Computed values

Within RPBE, a regular Si-O bond near the interface of SiO2 on GaN(1-100) (1.3 Å into the amorphous SiO2 from interface 1, total charge 0, reaction: among the atoms of Si-O + a free H atom, a step that forms O-H) (remark: one path at one site in one model; not checked against measurements) is found to have an energy of the initial state relative to the neutral site alone and an isolated H atom of 0.30 eV.

O vacancy close to the Si(110)/SiO2 interface (2.6 Å into the amorphous SiO2 from interface 1, total charge 0, reaction: Si-Si + a free H atom → Si• + H-Si, or a bridge of H) was studied in HISS (remark: one path at one site in one model; not checked against measurements), where its energy of the initial state relative to the neutral site alone and an isolated H atom equals 0.21 eV, its transition-state energy referenced to the bare neutral site and an isolated H atom equals 2.00 eV and its FS energy w.r.t. neutral site + H atom at infinite separation equals -0.99 eV.